With optB88-vdW//r2SCAN+rVV10, we obtain for the reaction Ru(tmm)(CO)3 → Ru(tmm)(CO)2* + CO* (Ru(tmm)(CO)3 = tricarbonyl(trimethylenemethane)ruthenium) at a full inhibitor layer of 1-hexyne (bound by BuCCH → C6H9* + ½ H2; 5.6 per nm²), less one molecule per cell, on bare TiN(100) slab (supercell area of 1.78 nm²) (remark: not checked against measurements) a reaction energy to the adsorbed products, relative to the separated reactants of -0.18 eV. With PBEsol, we obtain for a free-standing wire, 0.86 nm across and running along [10-10], of Co (P63/mmc, No. 194) (longitudinal transport at 300 K, 24 atoms per period, from projections onto atom-centered spheres) (remark: a lower magnetic state may have been missed) a fraction of the ballistic conductance carried by undercoordinated atoms of 76.0 %. Calculations on a surface Al atom (bonded to 5 O; 1.4 Å below the adsorbate-free surface's top heavy atom) beside the adsorbed product of the step OH* + EtSH → SEt* + H2O on hydroxylated α-Al2O3(0001) surface with 15.3 bridging OH groups per nm² (coverage 0.73 × 10¹⁴ cm⁻²) with PBEsol ΔSCF on r2SCAN+rVV10 geometries (remark: its lab check passed, but had no case like this; its calibration, in a metal, may not carry over; the product may have lower forms) yield an Al 2p3/2 binding energy (referenced to the vacuum level of the adsorbate-free surface, calibrated to one measured line) of 77.70 eV. Calculations on the product complex of the gas-phase protolysis CoCp2 + HCOOH → Co(HCOO)Cp + CpH (in the doublet electronic state) with r2SCAN-D4//ωB97X-D3(BJ) (remark: not checked against measurements) yield a ΔH_298 with respect to the isolated reactants of -3.8 kJ/mol. With r²SCAN, we obtain for an O atom (neighbours Ga at 1.86 Å (which has 4 O), Zn at 2.06 Å (5 O), Zn at 2.07 Å (4 O), Zn at 2.08 Å (4 O); 2.87 Å from the defect) at an O vacancy (charge +1; the missing O was bonded to 3 Zn; nearest metals Zn at 1.9 Å, Zn at 1.9 Å, Zn at 2.5 Å, Zn at 3.0 Å and Zn at 3.0 Å) in amorphous indium gallium zinc oxide with an atomic ratio of In:Ga:Zn = 1:1:4 (remark: a learned potential made the glass; it may ionize in a larger cell; this form is never the stable one in HSE06) an atomic s spin population ρ_s in the PAW sphere of 0.005 electrons and a p contribution to the atom's net spin in its projector augmented-wave (PAW) sphere of 0.032 electrons. With HSE06 ΔSCF on r2SCAN+rVV10 geometries, we obtain for a Cl atom (bonded to Hf; one of 4 alike) of intact adsorbed HfCl4 on amorphous SiO2 with 4.1 F per nm² (coverage 0.69 per nm²) (remark: not checked against measurements; one small patch, and a learned potential made the glass; the surface is metastable, as it has a lower form) a Cl 2p3/2 core-level shift with respect to Hf-bound Cl in gaseous HfCl4 of -0.75 eV. With ωB97X-D3(BJ), we obtain for gaseous AlH2(iBu) (name: dihydrido(isobutyl)aluminium) a Hirshfeld partial charge on aluminum of 0.49 e, a stockholder (Hirshfeld) charge on each H atom attached solely to the central Al of -0.17 e and a Hirshfeld charge on the isobutyl ligand of -0.15 e. Calculations on a Si atom (in H6NSi2; bonded to 3 H and N; one of 2 alike) of reacted trisilylamine (split into SiH3 (on O) and H6NSi2 (on Zr)) on clean (-111) face of ZrO2 in the monoclinic phase (coverage 0.75 × 10¹⁴ cm⁻²) with r2SCAN on r2SCAN+rVV10 geometries (remark: other products may be lower) yield a ground-state QTAIM charge of Si of 2.76 e, a net Bader charge of the core-ionized silicon atom, core-hole charge included of 2.14 e and an adsorbate's uptake of Bader electrons in response to core ionisation (overstates the charge transfer) of 0.22. With HSE06 on r2SCAN geometries, we obtain for an In atom (bonded to 5 O; 3.14 Å from the defect) at an O vacancy holding one H (charge -1; as H on metal; the missing O was bonded to 2 Ga and 1 Zn; nearest metals Ga at 1.4 Å, Ga at 1.4 Å, Zn at 1.9 Å, Ga at 3.8 Å and In at 3.8 Å) in amorphous InGaZnO4 of low density (5.24 g/cm³) (remark: such values missed their lab check, which had only other elements; a learned potential made the glass; metals trap two of the electrons, and in HSE06 such forms are almost never as stable as charge +1) a ¹¹⁵In NMR quadrupolar coupling parameter C_Q of 179 MHz. Calculations on INT2 for Ti–O cleavage by HCl in the TiO2 cluster model TiF3-OTi(OH)3 in aqueous solution (3 further explicit waters, etchant at 1 mol/L, its parts already together, a path on which the metal first binds the new group; at this point: with the bond whole and a new group other than water on the metal) with ωB97M-V/SMD//B3LYP-D4 yield a Ti-O Wiberg bond order (bond to the leaving group) of 0.37, a net atomic charge of the titanium centre from intrinsic atomic orbitals of 1.54 e, an IAO charge on the leaving O of -0.79 e and a Wiberg bond order (WBO) of the new titanium–chlorine bond of 0.70. With HSE06 on r2SCAN geometries, we obtain for an In atom (bonded to 6 O at 2.09 to 2.28 Å) in non-crystalline In-Ga oxide of metal composition In:Ga = 1:1 (pristine, quenched model 4) (remark: such values missed their lab check, which had only other elements; a learned potential made the glass) a ¹¹⁵In NMR quadrupolar coupling parameter C_Q of 239 MHz. With r²SCAN, we obtain for defect complex of an oxygen vacancy and an added hydrogen atom near the a-HfO2/a-InGa3Zn2O8 heterointerface (5.8 Å into the a-HfO2 from interface 1) (remark: one site in one model; a lower structure may be missing; the passivant doesn't stay bonded at the defect; not checked against measurements) an E_B, positive when bound, relative to interstitial H 3.8 Å deep in amorphous HfO2, E_F = E_VBM of amorphous InGa3Zn2O8 of -0.11 eV, a H binding energy relative to interstitial H 3.8 Å into a-HfO2, positive if bound, E_F at midgap of a-InGa3Zn2O8 of -0.11 eV and a binding energy (positive if bound) relative to interstitial H 3.8 Å into the amorphous HfO2, Fermi level at the CBM of amorphous InGa3Zn2O8 of -0.11 eV. Calculations on dissociative electron attachment to gas-phase GeH2FCl yielding GeH2F⁻ + Cl with ωB97M-V//ωB97X-D3(BJ) (remark: not checked against measurements) yield a thermochemical threshold E_th(0 K) of 2.12 eV. With rev-vdW-DF2, we obtain for a layer of adsorbed CH3 on Si-terminated ZrSi2(021) (lattice parameters c < a < b) (A = 0.92 nm²) (remark: the surface itself rearranges; may be far too high, as forms that rebuild the surface were set aside) a work function at a coverage of 9.8 per nm² of 3.39 eV, an average Bader charge per adsorbate at a coverage of 9.8 nm⁻² of -0.70 e, a work function at a coverage of 10.9 per nm² of 3.37 eV and an average Bader charge per adsorbate at a coverage of 10.9 nm⁻² of -0.70 e. Calculations on an isolated neutral He–Ru atom pair (b = 0 trajectory on the lowest electronic state found, as a function of relative translational energy) with scalar-relativistic CCSD(T) (remark: not checked against measurements) yield a r_min at 1 eV of 1.700 Å, a r_min at 3 eV of 1.344 Å, a r_min at 10 eV of 1.087 Å, a r_min at 30 eV of 0.862 Å, a r_min at 100 eV of 0.625 Å and a r_min at 300 eV of 0.4414 Å. With PBEsol, we obtain for Pca2₁ ZrO2 with 3.12% Sr on cation sites, compensated by vacancies on 1.56% of O sites ((001)-oriented film, ε = -1% (biaxial), one Zr31SrO63 special quasirandom structure, monodomain, x1 along the long cell axis, x3 along P referenced to fluorite) (remark: not checked against measurements) an e33 of -1.22 C/m², an e31 of -0.96 C/m², an e32 of -1.86 C/m², an e15 of -0.13 C/m² and an e24 of 0.75 C/m². Calculations on the surface reaction SiI2N(C(CH3)(NCH3))(CH3)(ads) → Me-amd(ads) + SiI2(ads) on NiSi(111) (Ni/Si termination) (Me-amd: N,N'-dimethylacetamidinate) with optB88-vdW//rev-vdW-DF2 (remark: not checked against measurements; the surface itself rearranges; a bond is so stretched that an adsorbate may be little more than its pieces) yield a ΔE_rxn (species adsorbed separately) of -0.30 eV. Calculations on the cleavage of the Si–Si bond in the Si cluster model SiH(SiH3)2-SiH3 by aqueous H2F3⁻ (1 M etchant, 3 more waters treated explicitly, associative channel) with r2SCAN-D4/SMD//B3LYP-D4 (remark: this method missed its lab check) yield an activation free energy at 25 °C (largest rise from the reactants or any earlier minimum) of 110.4 kJ/mol and a log10 of the reaction rate per bond in 1/s from the Eyring equation at 25 °C with 1 M etchant of -6.6. With optB88-vdW//rev-vdW-DF2, we obtain for the ruthenium film growth reaction RuCl4(g) + 2 SiH4(g) → Ru(s) + 2 SiCl2(g) + 4 H2(g) (remark: this method missed its lab check, putting depositions too far uphill) a ΔE_rxn (electronic) of -2.14 eV, a free energy change of the reaction at 200 °C, 1 bar of each gas of -4.10 eV, a free energy change of the reaction at 300 °C, 1 bar of each gas of -4.47 eV and a free energy change of the reaction at 400 °C, 1 bar of each gas of -4.85 eV. With optB88-vdW//r2SCAN+rVV10, we obtain for tricarbonyl(trimethylenemethane)ruthenium adsorbed on a full inhibitor layer of pivalic acid (bound by tBuCOOH + NH2* → C5H9O2* + NH3; 3.4 per nm²), less one molecule per cell, on amorphous Si3N4 surface with 4.3 NH2 nm⁻² and 4.3 NH nm⁻² (supercell area of 1.16 nm²) (remark: not checked against measurements; one patch of a glass that a learned potential made; the slab has a lower form) an adsorption energy for molecular (undissociated) adsorption, negative if favorable of -0.97 eV. Calculations on the reaction SiHCl3(g) → SiCl3* + H* (dissociative adsorption) at neighbouring atoms of two dimers in one row (bare Ge and bare Ge) on clean Si(001)-2×1 (2.36 nm² cell) with r2SCAN+rVV10 (remark: not checked against measurements; a state with two lone dangling bonds may have a lower, spin-polarized form) yield a reaction energy from separated reactants to product of -1.75 eV. Calculations on diffusion of Cu-site Al via Cu vacancies in fcc Cu (path: the lowest for long-range travel) with PBEsol (remark: a rival form or path lies close; this method missed its lab check) yield a lowest principal component of the activation elastic dipole tensor, transition state minus the orientation average of the ground state (positive if the crystal expands) of -0.8 eV, an intermediate principal component of the activation elastic dipole, saddle point minus orientation-averaged ground state (positive if it expands the crystal) of -0.2 eV and a highest principal value of the activation elastic dipole tensor (saddle point minus orientation-averaged ground state, positive for expansion) of 5.9 eV. With r2SCAN+rVV10, we obtain for Hf0.5Zr0.5O2:Ti (Pca2₁, Ti on 18.8% of cation sites) (σ = 0, single SQS configuration, Hf13Zr13Ti6O64) a mean Z* of Ti of 5.28 e, a mean Z* of Hf of 5.32 e, a mean Z* of Zr of 5.39 e and a mean Z* of O of -2.67 e. With transition-state theory on rev-vdW-DF2//r2SCAN+rVV10, we obtain for the reaction Mo(NtBu)2(NMe2)2 → Mo(NtBu)2(NMe2)* + NMe2* (Mo(NtBu)2(NMe2)2 = bis(tert-butylimido)bis(dimethylamido)molybdenum) at a full inhibitor layer of (dimethylamino)trimethylsilane (bound by SiMe3(NMe2) → SiC5H14N* + ½ H2; 2.0 per nm²), less one molecule per cell, on bare tungsten(110) (cell footprint 1.48 nm², gas pressure set to 10 Pa) (remark: not checked against measurements; an unconfirmed saddle; the inhibitors move aside, over an unknown barrier; the product can fall back, so it assumes a further step that takes 1 s; with estimated vibrations) a log10 of the site-normalized net reaction rate in s⁻¹ at 150 °C, with competing channels neglected of 1.2, a log10 of the site-normalized net reaction rate in s⁻¹ at 250 °C, with competing channels neglected of 1.0 and a log10 of the site-normalized net reaction rate in s⁻¹ at 350 °C, with competing channels neglected of 0.8.